formula, symmetry, system, theory, remark, result
RaCrS2, -, "(001) film, about 9 Å thick (on the ordered crystal's own axes), with O for the outermost S", PBEsol, -, mean nearest-neighbor separation 2.347 Å; distance between the outermost atomic planes 5.352 Å; shortest interatomic distance between a substituted site and the remainder of the film 1.844 Å
intermetallic LaY2Ni4Zn2(010) surface, No. 12, t_film = 8.2 Å, PBEsol, -, work function Φ 3.56 eV
copper cadmium aluminum selenide CuCd2AlSe4, No. 82, -, r2SCAN, -, mean atomic volume 25.0 Å3/atom
L12 TiRh3, -, "titanium-site rhenium, with 25% rhenium", r2SCAN, -, "unit cell dimension a 3.818 Å; ⟨dNN⟩ (dopant site, 12-fold coordination) 2.676 Å; volumetric strain based on volume per atom -0.212 %"
intermetallic Y10Ga3Bi3, No. 189, -, r2SCAN, -, unit cell dimension a 8.836 Å; c-axis lattice parameter 6.586 Å
tantalum tungsten carbide Ta7WC4, No. 6, -, r2SCAN, -, average DOS within approximately ±0.4 eV of the Fermi level 0.304 states/eV per atom
hafnium zinc nitride Hf4ZnN3, No. 194, "nitrogen-site carbon (site 2 of 2), 1 of 18 replaced", r2SCAN, -, energy of substitution 1.20 eV
Y3Sc2In3N8, Cm, "neutral N vacancy (site 4 of 8), 32-atom cell", HSE06, -, computed largest energy gap near the Fermi level 0.992 eV; computed E_LUMO − E_HOMO 0.000 eV
cesium thallium chloride Cs4TlCl5, No. 79, "(110) surface, t_film = 22.7 Å", N12, doubtful: it includes the strain energy of another functional's geometry, surface energy σ 0.11 J m⁻²
intermetallic CrIrCo2, No. 63, -, PBEsol, -, B0 295 GPa
intermetallic MgScCu2Ga2, No. 164, "neutral gallium antisite on the scandium site, cell size N_atoms = 36", PBEsol, -, average DOS within approximately ±0.4 eV of the Fermi level 0.375 states/eV per atom
NbPt3, Pmmn, "(100) surface, 4.6 Å film", r2SCAN, -, mean nearest-neighbor separation 2.622 Å; slab thickness between the outermost nuclei 2.532 Å; smallest interatomic separation 2.612 Å
Ti2HgBr4, C2/m, -, PBEsol, -, unit cell dimension a 19.13 Å; lattice parameter b 3.346 Å; c-axis lattice parameter 6.098 Å
α-Ti, P63/mmc, "Ga substituting for Ti, 5.56% Ga", r2SCAN-L, -, average DOS within approximately ±0.4 eV of the Fermi level 1.203 states/eV per atom
intermetallic MnCo5, No. 123, -, PBEsol, doubtful, average DOS within approximately ±0.2 eV of the Fermi level 1.420 states/eV per atom; spin polarisation in the vicinity of the Fermi level -31.17 %; G_Hill 130.7 GPa; VRH-averaged elastic modulus E 331.7 GPa; C11 459.4 GPa; C12 72.86 GPa
Ta2Nb4Al7, R-3m, -, r2SCAN, -, mean atomic volume 16.2 Å3/atom
Ge3SiC4(010) surface, No. 8, t_film = 13.0 Å, HSE06, doubtful: it includes the strain energy of another functional's geometry, surface energy σ 1.03 J m⁻²
La2AsSb, R-3m, "P substituting for Sb, 1 in 7", MACE-MPA-0 (machine-learned potential), -, energy of substitution -0.44 eV
palladium arsenide Pd4As, No. 114, "(001) surface, t_film = 8.5 Å", r2SCAN, -, surface energy σ 1.55 J m⁻²
nickel silicide Ni4Si, No. 87, "(110) surface, t_film = 15.3 Å", HSE06, doubtful: it includes the strain energy of another functional's geometry, surface energy σ 2.36 J m⁻²
Ca2MgCu4Si3, P-4m2, "Sb substituting for Si (4-fold site), 1 in 12", r2SCAN, -, average DOS within approximately ±0.4 eV of the Fermi level 0.368 states/eV per atom
magnesium cadmium sulfide MgCd2S3, -, "thin (10-10)-oriented layer, ≈10-Å-thick layer, film plane {211} in the underlying cubic frame, outermost Cd exchanged for Zn", HSE06, -, computed band gap 2.01 eV
intermetallic Ca2La2Ru, No. 10, -, PBEsol, -, average DOS within approximately ±0.4 eV of the Fermi level 0.961 states/eV per atom
Ag3PSe4, No. 31, "silver-site tellurium (site 1 of 2), 1 of 12 replaced", r2SCAN, -, "⟨dNN⟩ (dopant site, 6-fold coordination) 3.064 Å; volumetric strain based on volume per atom 2.069 %"
barium holmium tantalum oxide Ba2HoTaO6, No. 87, "oxygen-site fluorine (6-fold site), with 16.7% fluorine", PBEsol, -, "unit cell dimension a 5.982 Å; c-axis lattice parameter 8.617 Å; ⟨dNN⟩ (dopant site, 2-fold coordination) 2.252 Å; volumetric strain based on volume per atom 4.535 %"
LiTl2FeF6, Fm-3m, -, HSE06, -, computed largest energy gap near the Fermi level 3.460 eV; computed E_LUMO − E_HOMO 3.460 eV; highest spin magnetic moment among all atomic sites 4.268 Bohr magnetons
ZnMnAsO, No. 129, -, WC, doubtful, average DOS within approximately ±0.4 eV of the Fermi level 0.367 states/eV per atom
Al3B2As5, No. 44, -, r2SCAN, -, me* 0.31 m_0
A15 Nb3Si, Pm-3n, "Sn substituting for Nb, 1 in 24", PBEsol, -, average DOS within approximately ±0.4 eV of the Fermi level 0.836 states/eV per atom
intermetallic Nb5Ru, No. 12, "niobium-site molybdenum (site 1 of 3), 1 of 20 replaced", r2SCAN, -, energy of substitution 0.37 eV
InGaAlSb3, P2, "Ti substituting for In, 1 in 4", PBEsol, -, total spin magnetic moment of the cell 1 Bohr magnetons; highest spin magnetic moment among all atomic sites 0.804 Bohr magnetons
V3Ni, Pm-3n, "Sb substituting for Ni, 1 in 8", mBEEF, -, average DOS within approximately ±0.4 eV of the Fermi level 1.220 states/eV per atom